Simulation summary

1. kyanite (Al2SiO5) (P-1), -1.5% uniaxial strain along [010]: evGW0@r2SCAN calculated band gap 9.16 eV [experimental value: unstrained Al2SiO5 (kyanite, P-1): band gap = 9.4 eV (300 K, normal-incidence specular reflectance)]
2. Hf2PdN (Cmcm), +3% uniaxial strain along [100]: DFT-r2SCAN volume 15.2 Å³/atom
3. MnN2Se2 (C2/m), spins up-up-down: rev-vdW-DF2 mean distance to the nearest neighbour 1.918 Å
4. CsRb2IrO4 (I-4m2): LAK calculated band gap 0.41 eV
5. AgZrPd2 (P63/mmc): DFT (LDA) calculated band gap 0.00 eV
6. ZnTa2O6 (P4_2/mnm): DFT (LDA) calculated band gap 2.55 eV [experimental value: ZnTa2O6 (Pbcn): band gap = 4.36 eV]
7. 1T-VTe2 (P-3m1): DFT (LDA) magnetic moment 0.16 μB/atom
8. Cu4P6N12O (I-43m): DFT-PBEsol density of states within about 0.4 eV of the Fermi level 0.519 states/eV per atom, spin polarisation near the Fermi level -31.24 %, largest spin moment on one atom 0.507 μB
9. TaWS5 (C2/c): DFT-PBEsol formation energy -0.42 eV/atom
10. KGaS2 (C2): DFT-r2SCAN mean distance from the Ga site to its 4 nearest neighbours 2.286 Å
11. beta-FeSi2, -2% biaxial strain in the (010) plane: GLLB-SC electron effective mass 3.51 m_e
12. Zr12In2BiAs (Fm-3): PET-MAD-S 1.6 (machine-learned potential) formation energy -0.36 eV/atom